crystal, case, functional, remark, Bader charge of Kr [e], largest displacement of an atom of the glass [Å], strain energy of the glass [eV]
low-density amorphous SiO2, "one Kr atom, at one cell's bottleneck, in a ring of 10 Si and 10 O atoms, centred 2.87 Å from the nearest atom of the undisturbed glass, closest contact Kr to O 3.01 Å, at the transition state", r²SCAN+rVV10, the glass is a bond-switching model, 0.01, 0.15, 0.06